crystal & space group & method & result \\
\hline
monoclinic B$_{4}$As$_{3}$P & Cm, no. 8 & r2SCAN & average distance from P to its 4 nearest neighbors 1.998 Å; average distance from As to its 4 nearest neighbors 2.060 Å \\
Ga3AlP4 & Pm & HSE06 & average distance from P to its 4 nearest neighbors 2.368 Å \\
Ba2Sc2AsP & Imma & r2SCAN & average distance from P to its 4 nearest neighbors 2.684 Å \\
monoclinic GaAl$_{3}$AsP$_{2}$Sb & Cm, no. 8 & HSE06 & average distance from P to its 4 nearest neighbors 2.411 Å; average distance from As to its 4 nearest neighbors 2.471 Å \\
In3AlN2SbP & Cm & PBEsol & average distance from P to its 4 nearest neighbors 2.491 Å; average distance from Sb to its 4 nearest neighbors 2.638 Å \\
monoclinic In$_{5}$GaAs$_{2}$P$_{2}$Sb$_{2}$ & C2, no. 5 & r2SCAN & average distance from P to its 4 nearest neighbors 2.547 Å; average distance from As to its 4 nearest neighbors 2.628 Å \\
SrZrAsPO8 & Cm & r2SCAN & average distance from P to its 4 nearest neighbors 1.541 Å \\
InAl4P5 & Cm & r2SCAN & average distance from P to its 4 nearest neighbors 2.409 Å \\
monoclinic B$_{4}$AsP$_{3}$ & Cm, no. 8 & r2SCAN & average distance from P to its 4 nearest neighbors 1.977 Å; average distance from As to its 4 nearest neighbors 2.036 Å \\
Ga3P2Sb & Cm & r2SCAN & average distance from P to its 4 nearest neighbors 2.407 Å \\
monoclinic InAl$_{7}$N$_{5}$As$_{2}$P & Pm, no. 6 & r2SCAN & average distance from P to its 4 nearest neighbors 2.312 Å; average distance from As to its 4 nearest neighbors 2.325 Å \\
monoclinic Ga$_{4}$Al$_{2}$As$_{5}$P & Cm, no. 8 & r2SCAN & average distance from P to its 4 nearest neighbors 2.388 Å; average distance from As to its 4 nearest neighbors 2.451 Å \\
monoclinic Zn$_{2}$Si$_{2}$AsP$_{3}$ & C2, no. 5 & r2SCAN & average distance from P to its 4 nearest neighbors 2.314 Å; average distance from As to its 4 nearest neighbors 2.392 Å \\
monoclinic Mg$_{2}$Ge$_{2}$AsP$_{3}$ & C2, no. 5 & r2SCAN & average distance from P to its 4 nearest neighbors 2.440 Å; average distance from As to its 4 nearest neighbors 2.515 Å \\
monoclinic In$_{2}$Ga$_{2}$AlAs$_{4}$P & Cm, no. 8 & r2SCAN & average distance from P to its 4 nearest neighbors 2.449 Å; average distance from As to its 4 nearest neighbors 2.530 Å \\
Ga3AlP3N & Pmm2 & r2SCAN & average distance from P to its 4 nearest neighbors 2.335 Å \\